| Compound | Space group | System | Method | Remark | Result |
|---|---|---|---|---|---|
| Ni2Al3 | P-3m1 | Li in solid solution, rich limits set by the pure elements or spontaneous vacancies, ignoring other compounds | PBEsol on r2SCAN geometries | the same calculation in r2SCAN missed its lab check; this route is in doubt | equilibrium activation energy of diffusion by Ni vacancies, from its most stable site (Ni-rich) 5.74 eV; equilibrium activation energy of diffusion by Al vacancies, from its most stable site (Ni-rich) 2.75 eV; equilibrium activation energy of diffusion by Ni vacancies, from its most stable site (Al-rich) 2.93 eV; equilibrium activation energy of diffusion by Al vacancies, from its most stable site (Al-rich) 5.11 eV |
| Ni2Si | Pnma | dissolved Ag, rich limits set by the pure elements or spontaneous vacancies, ignoring other compounds | optB86b-vdW on r2SCAN geometries | the same calculation in r2SCAN missed its lab check | equilibrium activation energy of diffusion by Ni vacancies, from its most stable site (Ni-rich) 3.38 eV; equilibrium activation energy of diffusion by Ni vacancies, from its most stable site (Si-rich) 1.36 eV |
| Ni3Si | Pm-3m | dissolved Al, rich limits set by the pure elements or spontaneous vacancies, ignoring other compounds | optB86b-vdW on r2SCAN geometries | the same calculation in r2SCAN missed its lab check; this route is in doubt | equilibrium activation energy of diffusion by Ni vacancies, from its most stable site (Ni-rich) 3.75 eV; equilibrium activation energy of diffusion by Ni vacancies, from its most stable site (Si-rich) 1.81 eV |